DFT results

DFT (r2SCAN) predicts that interstitial H in amorphous In-Ga-Zn oxide (In:Ga:Zn = 1:1:2) (charge -1, with H bonded to Zn at 1.68 Å, In at 1.97 Å, and 2.50 Å from the nearest O) (remark: a learned potential made the glass; this method's wavenumbers just missed their lab check) has an ω_max of H (harmonic) of 1424 1/cm and a Bader atomic charge of H of -0.45 e. DFT (r2SCAN) predicts that an O vacancy holding one H in amorphous In-Ga-Zn oxide (In:Ga:Zn = 1:2:1) (charge -1, with H bonded to Ga at 1.60 Å, Ga at 2.05 Å, and 2.67 Å from the nearest O) (remark: a learned potential made the glass; this method's wavenumbers just missed their lab check) has an ω_max of H (harmonic) of 1743 1/cm and a Bader atomic charge of H of -0.47 e. DFT (r2SCAN) predicts that hydrogen interstitial (H_i) in a-In-Ga-Zn-O with In:Ga:Zn = 2:1:2 (H attached to both In (1.80 Å) and Zn (1.80 Å), 2.48 Å from the closest O, charge state q = -1) (remark: a learned potential made the glass; this method's wavenumbers just missed their lab check) has an ω_max of H (harmonic) of 1533 1/cm and a Bader atomic charge of H of -0.38 e. DFT (r2SCAN) gives interstitial H in amorphous InGaZnO4 (cooled at 270 K/ps) (charge -1, with H bonded to Zn at 1.67 Å, Zn at 1.71 Å, and 2.46 Å from the nearest O) (remark: a learned potential made the glass; this method's wavenumbers just missed their lab check) an ω_max of H (harmonic) of 1419 1/cm and a Bader atomic charge of H of -0.43 e. DFT (r2SCAN) predicts that H interstitial in amorphous Ga-Zn-O (Ga:Zn = 5:1) (H attached to both Ga (1.55 Å) and Zn (2.02 Å), 2.69 Å from the closest O, charge state q = -1) (remark: a learned potential made the glass; this method's wavenumbers just missed their lab check) has an ω_max of H (harmonic) of 1936 1/cm and a Bader atomic charge of H of -0.37 e. DFT (r2SCAN) gives V_OH defect (one H inside an O vacancy) in a-In-Ga-Zn-O with In:Ga:Zn = 1:4:1 (H attached to Ga at a distance of 1.55 Å, q = +1, no O closer to H than the one at 2.46 Å) (remark: a learned potential made the glass; this method's wavenumbers just missed their lab check) an ω_max of H (harmonic) of 1984 1/cm and a Bader atomic charge of H of -0.39 e. DFT (r2SCAN) predicts that H interstitial in amorphous In-Zn-O (In:Zn = 1:2) (Q = -1, H coordination: 1 × Zn at 1.75 Å, 2 × In at 2.02, 2.11 Å, H to nearest O: 2.53 Å) (remark: a learned potential made the glass; this method's wavenumbers just missed their lab check) has an ω_max of H (harmonic) of 1260 1/cm and a Bader atomic charge of H of -0.50 e. DFT (r2SCAN) predicts that H interstitial in amorphous In-Zn-O (In:Zn = 5:1) (in charge state -1, with hydrogen bound to three indium atoms (1.87, 2.02, 2.16 Å) and 2.28 Å from the nearest oxygen) (remark: a learned potential made the glass; this method's wavenumbers just missed their lab check) has an ω_max of H (harmonic) of 1434 1/cm and a Bader atomic charge of H of -0.44 e. DFT (r2SCAN) predicts that a V_O filled by one H in amorphous In-Ga-O, In:Ga = 1:5 (In–H–In bridge in charge state -1, bonds of 1.89 and 2.01 Å, min. H···O separation 2.40 Å) (remark: a learned potential made the glass; this method's wavenumbers just missed their lab check) has an ω_max of H (harmonic) of 1343 1/cm and a Bader atomic charge of H of -0.48 e. DFT (r2SCAN) predicts that H interstitial in amorphous In-Ga-O (In:Ga = 1:2) (H attached to both Ga (1.78 Å) and In (1.95 Å), 2.36 Å from the closest O, charge state q = -1) (remark: a learned potential made the glass; this method's wavenumbers just missed their lab check) has an ω_max of H (harmonic) of 1394 1/cm and a Bader atomic charge of H of -0.49 e. DFT (r2SCAN) gives hydrogen interstitial (H_i) in a-In-Sn-Zn-O with In:Sn:Zn = 3:1:2 (In–H–In bridge in charge state -1, bonds of 1.78 and 2.30 Å, min. H···O separation 2.53 Å) (remark: a learned potential made the glass; this method's wavenumbers just missed their lab check) an ω_max of H (harmonic) of 1596 1/cm and a Bader atomic charge of H of -0.42 e. DFT (r2SCAN) predicts that an O vacancy holding one H in amorphous Ga2O3 (charge -1, with H bonded to Ga at 1.54 Å, and 2.45 Å from the nearest O) (remark: a learned potential made the glass; this method's wavenumbers just missed their lab check) has an ω_max of H (harmonic) of 1974 1/cm and a Bader atomic charge of H of -0.41 e. DFT (r2SCAN) gives hydrogen interstitial (H_i) in a-In-Ga-Zn-O with In:Ga:Zn = 5:1:6 (Zn–H–Zn bridge in charge state -1, bonds of 1.60 and 1.72 Å, min. H···O separation 2.66 Å) (remark: a learned potential made the glass; this method's wavenumbers just missed their lab check) an ω_max of H (harmonic) of 1697 1/cm and a Bader atomic charge of H of -0.42 e. DFT (r2SCAN) gives interstitial H in amorphous In-Ga-Zn oxide (In:Ga:Zn = 2:3:1) (charge -1, with H bonded to Ga at 1.78 Å, In at 1.99 Å, and 2.46 Å from the nearest O) (remark: a learned potential made the glass; this method's wavenumbers just missed their lab check) an ω_max of H (harmonic) of 1201 1/cm and a Bader atomic charge of H of -0.46 e. DFT (r2SCAN) predicts that H interstitial in amorphous In₂O₃ (In–H–In bridge in charge state -1, bonds of 1.82 and 1.86 Å, min. H···O separation 2.43 Å) (remark: a learned potential made the glass; this method's wavenumbers just missed their lab check) has an ω_max of H (harmonic) of 1826 1/cm and a Bader atomic charge of H of -0.43 e. DFT (r2SCAN) predicts that V_OH defect (one H inside an O vacancy) in a-In-Ga-Zn-O with In:Ga:Zn = 5:1:3 (H attached to both Zn (1.70 Å) and In (1.94 Å), 2.61 Å from the closest O, charge state q = +1) (remark: a learned potential made the glass; this method's wavenumbers just missed their lab check) has an ω_max of H (harmonic) of 1418 1/cm and a Bader atomic charge of H of -0.43 e. DFT (r2SCAN) gives V_OH defect (one H inside an O vacancy) in a-In-Ga-Zn-O with In:Ga:Zn = 3:2:1 (H attached to both Zn (1.85 Å) and In (1.90 Å), 2.71 Å from the closest O, charge state q = +1) (remark: a learned potential made the glass; this method's wavenumbers just missed their lab check) an ω_max of H (harmonic) of 1304 1/cm and a Bader atomic charge of H of -0.47 e. DFT (r2SCAN) predicts that V_OH defect (one H inside an O vacancy) in a-In-Ga-Zn-O with In:Ga:Zn = 1:3:6 (H attached to both Zn (1.79 Å) and In (1.92 Å), 2.84 Å from the closest O, charge state q = +1) (remark: a learned potential made the glass; this method's wavenumbers just missed their lab check) has an ω_max of H (harmonic) of 1172 1/cm and a Bader atomic charge of H of -0.46 e. DFT (r2SCAN) predicts that a V_O filled by one H in amorphous Ga-Zn-O, Ga:Zn = 1:1 (H attached to both Ga (1.60 Å) and Zn (1.73 Å), 2.68 Å from the closest O, charge state q = +1) (remark: a learned potential made the glass; this method's wavenumbers just missed their lab check) has an ω_max of H (harmonic) of 1855 1/cm and a Bader atomic charge of H of -0.42 e. DFT (r2SCAN) predicts that V_OH defect (one H inside an O vacancy) in a-In-Ga-Zn-O with In:Ga:Zn = 10:1:1 (In–H–In bridge in charge state +1, bonds of 1.79 and 2.06 Å, min. H···O separation 2.51 Å) (remark: a learned potential made the glass; this method's wavenumbers just missed their lab check) has an ω_max of H (harmonic) of 1666 1/cm and a Bader atomic charge of H of -0.44 e. DFT (r2SCAN) gives a V_O filled by one H in amorphous In-Sn-O, In:Sn = 9:1 (In–H–In bridge in charge state -1, bonds of 1.93 and 2.10 Å, min. H···O separation 2.57 Å) (remark: a learned potential made the glass; this method's wavenumbers just missed their lab check) an ω_max of H (harmonic) of 1132 1/cm and a Bader atomic charge of H of -0.52 e. DFT (r2SCAN) gives interstitial H in amorphous In-Ga oxide (In:Ga = 2:1) (charge -1, with H bonded to In at 1.85 Å, In at 1.94 Å, and 2.44 Å from the nearest O) (remark: a learned potential made the glass; this method's wavenumbers just missed their lab check) an ω_max of H (harmonic) of 1601 1/cm and a Bader atomic charge of H of -0.45 e. DFT (r2SCAN) gives H interstitial in amorphous In-Ga-O (In:Ga = 3:1) (In–H–In bridge in charge state -1, bonds of 1.82 and 1.86 Å, min. H···O separation 2.49 Å) (remark: a learned potential made the glass; this method's wavenumbers just missed their lab check) an ω_max of H (harmonic) of 1768 1/cm and a Bader atomic charge of H of -0.42 e. DFT (r2SCAN) gives hydrogen interstitial (H_i) in a-In-Ga-Zn-O with In:Ga:Zn = 1:1:4 (Zn–H–Zn bridge in charge state -1, bonds of 1.63 and 1.98 Å, min. H···O separation 2.72 Å) (remark: a learned potential made the glass; this method's wavenumbers just missed their lab check) an ω_max of H (harmonic) of 1489 1/cm and a Bader atomic charge of H of -0.45 e. DFT (r2SCAN) gives H interstitial in amorphous Ga-Zn-O (Ga:Zn = 2:1) (H attached to both Ga (1.60 Å) and Zn (1.82 Å), 2.41 Å from the closest O, charge state q = -1) (remark: a learned potential made the glass; this method's wavenumbers just missed their lab check) an ω_max of H (harmonic) of 1746 1/cm and a Bader atomic charge of H of -0.43 e. DFT (r2SCAN) predicts that a V_O filled by one H in amorphous Ga-Zn-O, Ga:Zn = 1:2 (H attached to both Ga (1.64 Å) and Zn (1.94 Å), 2.82 Å from the closest O, charge state q = +1) (remark: a learned potential made the glass; this method's wavenumbers just missed their lab check) has an ω_max of H (harmonic) of 1608 1/cm and a Bader atomic charge of H of -0.46 e. DFT (r2SCAN) predicts that an O vacancy holding one H in amorphous In-Zn oxide (In:Zn = 1:1) (charge +1, with H bonded to Zn at 1.68 Å, In at 2.08 Å, and 2.74 Å from the nearest O) (remark: a learned potential made the glass; this method's wavenumbers just missed their lab check) has an ω_max of H (harmonic) of 1285 1/cm and a Bader atomic charge of H of -0.46 e. DFT (r2SCAN) gives a V_O filled by one H in amorphous Sn-Zn-O, Sn:Zn = 1:2 (+1 charge state, H coordinated to two Zn (1.70, 1.92 Å) and one Sn (2.14 Å), nearest O 2.57 Å from H) (remark: a learned potential made the glass; this method's wavenumbers just missed their lab check) an ω_max of H (harmonic) of 1317 1/cm and a Bader atomic charge of H of -0.47 e.